First-principles data

polar orthorhombic (Pca21) ZrO2 with Sc on 6.25% of the cation sites and compensating vacancies on 1.56% of the O sites, (001) layer biaxially strained by -1%, one Zr30Sc2O63 quasirandom cell, no configurational averaging
functional: r2SCAN
remark: not checked against measurements
mean static permittivity (at fixed strain): 24.7
static permittivity normal to the film (at fixed strain): 27.6
mean optical permittivity: 4.98
static permittivity along the long axis a (at fixed strain): 20.9
static permittivity along b (at fixed strain): 25.5
static permittivity along the polar axis c (at fixed strain): 27.6

RuCl2(CO)3 adsorption on Ru/Si-terminated CsCl-type RuSi(110)
functional: rev-vdW-DF2
remark: this method missed its lab check
adsorption energy (negative if bound): -3.15 eV
formation energy (against Ru(s), CH4(g), H2O(g), HCl(g) and H2(g)): 2.88 eV

reaction AlClI(g) + e⁻ → AlI⁺(g) + Cl(g) + 2e⁻
functional: PBE0-D3(BJ)//ωB97X-D3(BJ)
remark: not checked against measurements
thermochemical threshold energy at 0 K: 11.82 eV

beta-Si3N4 (P63/m), Si on N's site, charge +2, C1 but nearly C3 symmetry, atom: the defect's Si, with 1 N and 3 Si as neighbours
functional: HSE06 at r2SCAN's lattice
single-atom (Einstein) wavenumber (stiffest axis, with all other atoms held): 486 cm-1